## gas-phase dissociation Cu(OEt) → Cu + OEt
r2SCAN-D4//ωB97X-D3(BJ) results
remark: not checked against measurements; a structure keeps a stray imaginary mode
bond dissociation energy at 0 K: 2.48 eV

## single F atom inserted into amorphous Ti35Al15N50, avg. over cells, w/o tunneling
r2SCAN + harmonic transition-state theory results
remark: not checked against measurements; the glass itself settled at a saddle, which makes this unsure; a most stable site has a host atom moved to another place, and a lower one may have been missed; for H in metallic glasses such barriers are mostly above the measured ones; a learned potential made the glass; may be off by several orders of magnitude
log10 of the diffusivity in m²/s (25 °C): -53.4
log10 of the diffusivity in m²/s (100 °C): -44.0
log10 of the diffusivity in m²/s (400 °C): -27.4

## In-Ga-Zn oxide (amorphous, 1:2:1 metal atomic ratio), O atom (bonded to 1 In and 3 Zn; 2.96 Å from the defect) at interstitial H (charge -1; as a hydroxyl; nearest metals Ga at 2.4 Å, Zn at 2.5 Å, Zn at 2.5 Å, In at 2.6 Å and Ga at 2.8 Å)
DFT (r2SCAN) results
remark: not checked against measurements; a learned potential made the glass; metals trap two of the electrons, and in HSE06 such forms are almost never as stable as charge +1; without the cell's charged background, about 0.2 eV higher per unit of positive charge; with the core hole its sign may differ
initial-state O 1s binding-energy shift (relative to its element's mean in the defect-free film): -0.07 eV
initial-state O 1s binding-energy shift (relative to the same atom without the defect): 0.05 eV

## ZB Al0.67Sc0.33N:Mg,O (2.08% of cations replaced by Mg, 2.08% of anions by O), zero external stress, random alloy modelled by one Al31Sc16MgN47O SQS
DFT (r2SCAN) results
remark: not checked against measurements
lattice constant a: 4.542 Å